Calculated properties

We ran full matrix elements in PBEsol, on HSE06's bands on CdZnSi$_2$As$_4$ in I$\bar{4}$, #82 (carriers: holes) and found that its hole mobility calculated with full matrix elements is 370 cm²/(V s).